Computed values

At the mBEEF level, Bi substituting for Sn (next to 2 S and 4 Te) in TiSn3S4Te4 in C2 (1 in 6) shows a N(E) within ~0.4 eV of EF of 0.312 states/eV per atom.
According to HSE06 hybrid DFT, monoclinic GeLi2RaSe3Te in Cm has an energy of mixing ΔE_mix (reference states: Li2RaGeSe4 and Li2RaGeTe4, both in space group I-42m) of 10.43 meV/atom.